(010)-oriented AgCu9 surface (C2/m), 3.6 Å film | GGA-PBEsol | work function 4.77 eV
(010)-oriented GeHf2NiSi surface (C2/m), 3.9 Å film | GGA-PBEsol | work function 4.45 eV